Simulation summary

Au$_2$MgY [No. 123] | HSE12s (remark: doubtful) | D(E) averaged from about 0.2 eV below to about 0.2 eV above E$_F$ 0.394 states/eV per atom | Fermi-surface average of v$_F$ 8.934 10⁵ m/s
GaAl3As4 [P3m1], neutral As vacancy (site 4 of 8), 64-atom cell | r²SCAN | average displacement of first-nearest-neighbor atoms away from the defect site -0.167 Å | max. displacement of host atoms 0.520 Å
ordered Ba$_{0.5}$Ca$_{0.5}$CO$_3$ [No. 11], $\mathrm{Si_{C}}$ center (site 2 of 2), sublattice concentration 1/8 | r2SCAN+D3(BJ)-ATM | calculated max. energy gap near E$_F$ 5.088 eV | calculated ε(lowest unoccupied) − ε(highest occupied) 5.088 eV
Ag$_2$CuSn [No. 6] | PBEsol | E$_f$ 0.01 eV per atom